Calculated properties

formula	case	functional	remark	result
amorphous Si4O5N2	one Kr atom, at one cell's bottleneck, in a ring of 6 Si, 3 N and 3 O atoms, centred 1.98 Å from the nearest atom of the undisturbed glass, closest contact Kr to O 2.69 Å	r2SCAN+rVV10	a learned potential made the glass	length of the jump through the saddle point 6.0 angstrom; largest net host-atom displacement for the hop across the barrier 0.6 angstrom; ΔE‡ for that one hop from the shallower to the deeper site (coarser settings) 1.20 eV; diffusion barrier of that individual hop from its more stable site, with coarser settings 1.99 eV
an isolated pair of neutral Se and W atoms	lowest electronic state found, spin-unrestricted	scalar-relativistic r2SCAN	-	S² expectation value at an internuclear distance of 1.4 Å 1.01; S² expectation value at an internuclear distance of 1.5 Å 1.01; S² expectation value at an internuclear distance of 1.6 Å 1.01; S² expectation value at an internuclear distance of 1.8 Å 1.01; S² expectation value at an internuclear distance of 2 Å 1.01; S² expectation value at an internuclear distance of 2.2 Å 6.10
aqueous cleavage of the Ge-Si bond of Ge(OSiH3)(SiH3)2-SiH3 (a cluster model of SiGe under its native oxide) by F⁻	3 additional explicit water molecules, 1 M etchant, associative mechanism	LC-ωPBE-D3(BJ)/SMD//B3LYP-D4	this method missed its lab check; the change with temperature is unreliable; ωB97M-V's barriers for Ge and SiGe are far above those from measured etch rates	common logarithm of the transition-state theory (TST) rate per bond per second in 1 molar etchant at 80 °C -12.9
the gas-phase dissociative ionization e⁻ + SnFBr2 → SnBr2⁺ + F + 2 e⁻	-	ωB97M-V//ωB97X-D3(BJ)	not checked against measurements	0 K thermochemical limit for the reaction 12.48 eV